Computed values

Ag2CdGeS3Te (space group P1) by r²SCAN -> formation energy from the elements -0.37 eV atom⁻¹
PtAg3HgCu3 (space group Pmmm) by r²SCAN -> formation energy from the elements 0.07 eV atom⁻¹
Pb3SSeTe (space group C2/c) by rSCAN (remark: doubtful: it includes the strain energy of another functional's geometry) -> formation energy from the elements -0.59 eV atom⁻¹
CaNiSi2 (space group P63/mmc) by rMS-RPBEl (remark: doubtful: it includes the strain energy of another functional's geometry) -> formation energy from the elements -0.50 eV atom⁻¹
AlFrPo2 (space group C2/c) by PET-MAD-S 1.6 (machine-learned potential) (remark: doubtful: it relaxed to a cell whose proportions differ from the given one's by over 8%) -> formation energy from the elements -0.67 eV atom⁻¹
AlGa2O6Sc (space group C2/c) by HSE06 -> formation energy from the elements -2.68 eV atom⁻¹
Al2GaNiRh2Ti3 (space group Amm2) by PBEsol -> formation energy from the elements -0.73 eV atom⁻¹
Cu2HfPd5 (space group I4/mmm) by r2SCAN+SOC (remark: doubtful: it includes the strain energy of another functional's geometry) -> formation energy from the elements -0.52 eV atom⁻¹
Ga8MnZn4 (space group Immm) by MACE-MPA-0 (machine-learned potential) -> formation energy from the elements -0.03 eV atom⁻¹
Co6FePd (space group P3m1) by PBEsol -> formation energy from the elements 0.08 eV atom⁻¹
Hf2ScZn9 (space group C2/m) by MS0 (remark: doubtful: it includes the strain energy of another functional's geometry) -> formation energy from the elements -0.28 eV atom⁻¹
Mg2Zn3SSe4 (space group P1) by LDA -> formation energy from the elements -0.88 eV atom⁻¹